First-principles data

Formula, Space group, Case, lab value, Functional, Remark, Result
Nb₂W₂Mo, "I4/mmm, #139", -, -, DFT-LDA, -, volume 16.0 Å³ per atom
Ca4Co3F14, P-62m, -, -, r2SCAN meta-GGA, -, largest spin moment on one atom 2.740 μB
AuInSn₃, "Cc, #9", -, -, PET-MAD-S 1.6 (machine-learned potential), without LO-TO splitting, highest zone-center phonon frequency 136 cm⁻¹
PbGe₉, "Imm2, #44", -, -, AM05, -, density of states within about 0.2 eV of the Fermi level 0.081 states/eV per atom
ZrTi₃NbN₅, "I4mm, #107", -1.2% isotropic strain within the (001) plane, -, rev-vdW-DF2, -, "density of states within about 0.2 eV of the Fermi level 0.367 states/eV per atom; mean in-plane stress, positive in tension -8.605 GPa"
InGaO3, P63/mmc, -, "InGaO3 (β-Ga2O3 type, C2/m): band gap = 3.3 eV (approximate)", HSE06 hybrid DFT, -, calculated band gap 2.93 eV
tetragonal BiOCl, P4/nmm, -, -, PBE+D3(BJ), without LO-TO splitting, highest zone-center phonon frequency 466 cm⁻¹
CrTiNbN₃, "P3m1, #156", -3% isotropic strain within the (0001) plane, -, rSCAN, -, density of states within about 0.2 eV of the Fermi level 0.319 states/eV per atom; spin polarisation near the Fermi level -17.61 %; largest spin moment on one atom 2.552 μB
ordered SnS₁.₂₅Se₀.₇₅, "Cm, #8", -, -, MACE-MPA-0 (machine-learned potential), -, volume 25.3 Å³ per atom
ordered In₀.₅Ga₀.₅AlO₃, "R3, #146", -2.4% [0001] uniaxial strain, -, SevenNet-l3i5 (machine-learned potential), -, "energy relative to the unstrained cell 4.888 meV/atom; uniaxial stress, positive in tension -6.458 GPa"
ordered Cd₀.₅Hg₀.₅Te, "P6̄m2, #187", at 0.5 GPa, -, RPBE, -, mean Fermi velocity 2.770 10⁵ m/s
Mo3Sb2, R-3m, -, -, r2SCAN meta-GGA, -, density 9.000 g/cm³; mean distance to the nearest neighbour 2.758 Å; lattice constant a 5.794 Å; mean distance from the Mo site to its 11 nearest neighbours 2.849 Å
NaBiS2, P-6m2, -, -, r2SCAN meta-GGA, -, hole mass (harmonic mean over directions) 0.798 m_e
Ta₅MoC₆, "P3̄m1, #164", -, -, PET-MAD-S 1.6 (machine-learned potential), -, bulk modulus 263 GPa
Ba2SrTi3O9, P4mm, +2.4% biaxial strain in the (001) plane, -, DFT (PBEsol), -, mean electron effective mass 0.59 electron masses
GaAl₅P₃As₃, "P3m1, #156", -, -, r2SCAN meta-GGA, -, calculated band gap 1.69 eV